Simulation summary

| formula | case | theory | remark | result |
|---|---|---|---|---|
| Si3Ge (P-4m2) with Al on 6.25% of the Ge sites (7.5×10²⁰ cm⁻³) | ordered alloy, periodic array of neutral dopants, at the undoped r2SCAN lattice, no spin-orbit coupling | TASK on r2SCAN geometries | not checked against measurements | computed forbidden energy gap of the dopant-free host 0.757 eV |
| asymmetric 45.0° tilt grain boundary about [110], (-2 2 7)/(-5 5 3) in bcc Mo | - | LAK + Landauer transport | the same calculation in r2SCAN missed its lab check | resistance–area product (RA) 1.15 fΩ m²; mean probability of electron backscattering into the (-2 2 7) grain for incidence from that grain 57.6 %; mean probability of electron backscattering into the (-5 5 3) grain for incidence from that grain 57.1 %; Landauer conductance per unit area 0.5001 ×10¹⁵ S/m² |
| silicon-I | Zn-Al pair (Zn_Si–Al_Si), charge 0, spin 1/2, about Cs symmetry, nucleus: Si with 4 Si at 2.35 to 2.36 Å, 2.35 Å from the atom with the most spin, mean of 2 alike | r2SCAN on HSE06 geometries | the cell is far too small for this state; the isotropic part lacks core polarization | ²⁹Si isotropic hf coupling (A_xx + A_yy + A_zz)/3 -3.44 MHz; anisotropic ²⁹Si hyperfine constant b (A∥ = a + 2b) -3.34 MHz |
| La/Ta co-substituted Pca2₁ HfO₂ (La on 6.25% of cation sites, Ta on 6.25% of cation sites) | no applied stress, Hf₂₈La₂Ta₂O₆₄ quasirandom supercell (one configuration), homogeneous reversal via polar-spacer layer interchange | HSE06 on r2SCAN+rVV10 geometries | another path to the same state is lower | computed E_g (at the transition state) 5.71 eV |
| dissociative electron ionisation of an isolated ScOBr molecule into ScBr⁺, atomic oxygen and 2 outgoing electrons | - | r2SCAN-D4//ωB97X-D3(BJ) | not checked against measurements | 0 K thermochemical limit for the reaction 13.78 eV |
| loss of one H atom from adsorbed CH₂CH to the surface, forming CH₂C* and H*, on Si-terminated TaSi₂(10-12) | - | rev-vdW-DF2 | not checked against measurements | reaction energy relative to isolated adsorbed species, without coadsorbate interactions -0.13 eV |
| the first intermediate in the aqueous cleavage of the Si-N bond of SiF3-NH2 (a cluster model of silicon nitride) by F⁻ | 3 further explicit waters, etchant at 1 mol/L, associative path; at this point: adduct | B3LYP-D4/C-PCM | - | Si–N(leaving group) distance 1.723 Å |
| gas-phase reaction SiH2Br2 + HF → SiH2FBr + HBr | - | r2SCAN-D4//PBE0-D3(BJ) | not checked against measurements; the barrier from the reactants' complex may be much higher | single-step enthalpy barrier at 298 K from separated reactants 84.6 kJ mol⁻¹ |